Computed values

HSE06 gives CsLaSe$_4$ (P4/nbm, tetragonal) a theoretical minimum direct band gap of 2.27 eV and a theoretical band gap including spin-orbit coupling of 1.59 eV. r2SCAN+rVV10 gives C13H9Cl2N5 (P-1) a theoretical minimum direct band gap of 3.39 eV. HSE06 predicts that In$_3$PaF$_8$ (Pm-3m, cubic) has a theoretical minimum direct band gap of 3.06 eV, a theoretical band gap including spin-orbit coupling of 2.86 eV and a theoretical smallest direct gap including spin–orbit coupling (SOC) of 2.99 eV. HSE06 gives Cs$_2$EuI$_4$ (I4/mmm, tetragonal) a theoretical minimum direct band gap of 3.01 eV and a theoretical band gap including spin-orbit coupling of 2.71 eV. HSE06 predicts that BaCdSbCl (P4/nmm, tetragonal) has a theoretical minimum direct band gap of 0.39 eV, a theoretical band gap including spin-orbit coupling of 0.17 eV and a theoretical smallest direct gap including spin–orbit coupling (SOC) of 0.17 eV. HSE06 gives Fr2CoSe2 (Ibam) a theoretical minimum direct band gap of 2.94 eV and a theoretical band gap including spin-orbit coupling of 2.78 eV. HSE06 predicts that TlUO$_3$ (Pm-3m, cubic) has a theoretical minimum direct band gap of 3.64 eV. r2SCAN+rVV10 gives C$_{28}$H$_{34}$N$_4$ (P-1, triclinic) a theoretical minimum direct band gap of 2.50 eV.